perovskite-phase SrTiO3 with 1 magnesium and 1 tungsten co-substituted for titanium in every 4 formula units, lowest-energy configuration in the search, zero-stress geometry, symmetry P-1; PBEsol (remark: not checked against measurements); theoretical band-gap energy: 2.14 eV
tetragonal (P42/nmc) ZrO2 with Al on 6.25% of the cation sites, Si on 3.12% of the cation sites and compensating vacancies on 1.56% of the O sites, stress-free, one quasi-random Zr29Al2SiO63 cell; LDA (remark: not checked against measurements); theoretical band-gap energy (counting any defect levels): 3.91 eV
antipolar orthorhombic (Pbca) ZrO2 with Y on 12.5% of the cation sites and compensating vacancies on 3.12% of the O sites, with the dopants filling adjacent cation planes in turn, normal to the polar phase's b axis, variable-cell relaxation to zero stress, Zr28Y4O62 supercell; HSE06 on r2SCAN+rVV10 geometries (remark: not checked against measurements); theoretical band-gap energy (counting any defect levels): 5.26 eV
polar orthorhombic (Pca21) HfO2 with Sr on 3.12% of the cation sites and compensating vacancies on 1.56% of the O sites, (001) film at -2% biaxial strain, one quasi-random Hf31SrO63 cell; LDA (remark: not checked against measurements); theoretical band-gap energy (counting any defect levels): 3.71 eV
tetragonal (P42/nmc) Hf0.5Zr0.5O2 with S on 3.12% of the anion sites, stress-free, one quasi-random Hf16Zr16O62S2 cell; HSE06 (remark: not checked against measurements; the tetragonal cell is distorted, and is tetragonal only on average); theoretical band-gap energy (counting any defect levels): 4.26 eV
P6_3mc ZnO, stress-free, uniform polarization reversal through the layered hexagonal structure; HSE06 on r2SCAN+rVV10 geometries; theoretical band-gap energy (at the transition state): 2.76 eV
wurtzite Al0.75Sc0.25N with Y on 8.33% of the cation sites, (0001) film at -1% biaxial strain, one quasi-random Al32Sc12Y4N48 cell, uniform polarization reversal through the layered hexagonal structure; HSE06 on r2SCAN+rVV10 geometries; theoretical band-gap energy (at the transition state): 2.59 eV
R-stacked bilayer of trigonal prismatic MoSe2 with the top-layer anions directly above the bottom-layer metal atoms, at 4 GPa vertical pressure, sites listed from the bottom up, capitals for anions; HSE06 on r2SCAN+rVV10 geometries (remark: not checked against measurements); theoretical band-gap energy: 1.35 eV
antiparallel bilayer of MoS2 in AbA BaB stacking, stacking listed bottom to top, anions in uppercase; LDA (remark: not checked against measurements); theoretical band-gap energy: 1.17 eV
Pb-doped polar orthorhombic HfO2 (Pca2₁) with Pb on 6.25% of cation sites and charge-compensating vacancies on 3.12% of O sites, σ = 0, Hf30Pb2O62 SQS (one configuration), homogeneous P reversal through P4_2/nmc; HSE06 on r2SCAN+rVV10 geometries (remark: the tetragonal structure is distorted); theoretical band-gap energy (at the transition state): 4.12 eV
layered hexagonal (held flat) Al0.83Sc0.17N with Y on 4.17% of the cation sites, stress-free, one quasi-random Al38Sc8Y2N48 cell; HSE06 on r2SCAN+rVV10 geometries (remark: this method missed its lab check); theoretical band-gap energy (counting any defect levels): 3.36 eV
vacancy-compensated Ge-doped zinc-blende Al0.67Sc0.33N (Ge on 18.8% and vacancies on 6.25% of cation sites), no applied stress, one SQS realization with cell contents Al20Sc16Ge9N48; HSE06 on r2SCAN+rVV10 geometries (remark: this method missed its lab check); theoretical band-gap energy (counting any defect levels): 2.71 eV
t-Hf0.5Zr0.5O2:Y (P42/nmc) with 6.25% Y on the cation sublattice and 1.56% charge-compensating V_O on the O sublattice, -2% biaxial strain relative to the polar phase's (001) plane, lowest-energy orientation for this phase, one Hf15Zr15Y2O63 SQS cell; HSE06 on r2SCAN+rVV10 geometries (remark: not checked against measurements); theoretical band-gap energy (counting any defect levels): 5.69 eV
polar orthorhombic (Pca21) HfO2 with Sc on 6.25% of the cation sites and compensating vacancies on 1.56% of the O sites, (001) film at +3% biaxial strain, one quasi-random Hf30Sc2O63 cell; LDA (remark: not checked against measurements); theoretical band-gap energy (counting any defect levels): 3.48 eV
4-layer stack of BN in Ab Bc Ca Ab stacking, stacking listed bottom to top, anions in uppercase; LDA (remark: not checked against measurements); theoretical band-gap energy: 3.89 eV
Gd-doped polar orthorhombic ZrO2 (Pca2₁) with Gd on 6.25% of cation sites and charge-compensating vacancies on 1.56% of O sites, (001) thin film under -1% biaxial strain, one quasirandom Zr30Gd2O63 supercell; HSE06 on r2SCAN+rVV10 geometries (remark: not checked against measurements; 4f levels left out); theoretical band-gap energy (counting any defect levels): 5.09 eV
perovskite CaTiO3 with 2 substitutional Ta_Ti and 1 V_Ca in 8 formula units, energetically preferred among sampled configurations, mechanically free, P1 structure; LDA (remark: not checked against measurements); theoretical band-gap energy: 2.46 eV
monoclinic (P21/c) ZrO2 with Y on 6.25% of the cation sites, Sc on 6.25% of the cation sites and compensating vacancies on 3.12% of the O sites, stress-free, one quasi-random Zr28Y2Sc2O62 cell; HSE06 (remark: not checked against measurements); theoretical band-gap energy (counting any defect levels): 5.29 eV
rutile-structured TiO2, P21/c phase, (101) film, biaxial strain of -0.5%; G0W0@PBEsol on r2SCAN+rVV10 geometries (remark: not checked against measurements); theoretical band-gap energy: 3.55 eV
(Y, Nb) co-doped monoclinic Hf0.5Zr0.5O2 (P21/c) with 12.5% Y and 12.5% Nb on the cation sites, no applied stress, one SQS realization with cell contents Hf12Zr12Y4Nb4O64; r2SCAN (remark: not checked against measurements); theoretical band-gap energy (counting any defect levels): 3.29 eV
Ba-doped polar orthorhombic ZrO2 (Pca2₁) with Ba on 3.12% of cation sites and charge-compensating vacancies on 1.56% of O sites, +2% biaxial strain relative to the polar phase's (111) plane, lowest-energy orientation for this phase, one Zr31BaO63 SQS cell; HSE06 on r2SCAN+rVV10 geometries (remark: not checked against measurements); theoretical band-gap energy (counting any defect levels): 5.29 eV
cubic rocksalt (B1) GaN with zinc and hafnium substituting 16.7% and 16.7% of the cations, respectively, no applied stress, one SQS realization with cell contents Ga32Zn8Hf8N48; HSE06 on r2SCAN+rVV10 geometries (remark: this method missed its lab check); theoretical band-gap energy (counting any defect levels): 2.60 eV
layered hexagonal (held flat) GaN with Sc on 33.3% of the cation sites, clamped to the wurtzite phase's (0001) plane at -1% biaxial strain, one quasi-random Ga32Sc16N48 cell; LDA (remark: the same calculation in HSE06 missed its lab check); theoretical band-gap energy (counting any defect levels): 2.21 eV
Ce-doped polar orthorhombic (Pca2_1) ZrO2 with Ce on 6.25% of cation sites, the dopants filling adjacent cation planes normal to the polar phase's c axis in turn, no applied stress, Zr30Ce2O64 supercell, polarity inversion in 32 f.u. via the lowest-energy unconstrained route found; HSE06 on r2SCAN+rVV10 geometries; theoretical band-gap energy (at the transition state): 4.00 eV